{"compound": "Li4SiSb3", "space_group": "Im-3m", "system": "(211) surface", "method": "r2SCAN", "remark": "perhaps lowered by a distortion", "surface energy [J/m2]": 0.09}
{"compound": "Mg4GeSi", "space_group": "Cmmm, #65", "system": "(130) facet", "method": "r2SCAN", "remark": "perhaps lowered by a distortion", "surface energy [J/m2]": 0.68}
{"compound": "pyrochlore gadolinium pyrogermanate", "system": "(331) facet", "method": "r2SCAN", "remark": "may be polar", "surface energy [J/m2]": 1.43}
{"compound": "Ru4Zr2ScEr", "space_group": "P4mm, #99", "system": "(114) facet", "method": "r2SCAN", "surface energy [J/m2]": 2.22}
{"compound": "potassium cuprate(III) (KCuO2)", "space_group": "Pmmm, #47", "system": "(100) facet", "method": "r2SCAN", "surface energy [J/m2]": 0.26}
{"compound": "SrGe4O9", "space_group": "P321, #150", "system": "(11-21) facet", "method": "r2SCAN", "surface energy [J/m2]": 0.86}
{"compound": "spinel magnesium chromite", "system": "(311) facet", "method": "r2SCAN", "surface energy [J/m2]": 2.03}
{"compound": "GaAs3", "space_group": "R3m", "system": "(0001) surface", "method": "r²SCAN+rVV10", "surface energy [J/m2]": 0.34}
{"compound": "Be3Ni", "space_group": "Pm-3m, #221", "system": "(100) facet, spin-paired calculation", "method": "r2SCAN", "surface energy [J/m2]": 2.40}
{"compound": "MoFe2O6", "space_group": "Pbcn, #60", "system": "(131) facet", "method": "r²SCAN+U", "remark": "perhaps lowered by a distortion", "surface energy [J/m2]": 0.81}
{"compound": "Zn2AgBO4", "space_group": "I-42m, #121", "system": "(103) facet", "method": "r2SCAN", "surface energy [J/m2]": 0.95}
{"compound": "Ta3Sb", "space_group": "Pm-3n", "system": "(211) surface", "method": "r2SCAN", "surface energy [J/m2]": 2.06}